Within GGA-PBEsol, the (10-11) surface plane of Co2AgSn4 (R-3m) (7.1 Å film) is found to have a γ_surf of 1.00 J/m².
Within r2SCAN+D3(BJ)-ATM, the (1 1 0) surface plane of Y3ScAl4 (P4/mmm) (4.9 Å film) is found to have a γ_surf of 1.26 J/m².
Within DFT-LDA, the (1 0 0) surface plane of Y2Pt2Bi (P4/mbm) (15.8 Å film) (remark: doubtful: it includes the strain energy of another functional's geometry) is found to have a γ_surf of 1.39 J/m².
Within PET-MAD-S 1.6 (machine-learned potential), the (0 0 1) surface plane of Nb6Mo5Al (Immm) (20.3 Å film) is found to have a γ_surf of 2.84 J/m².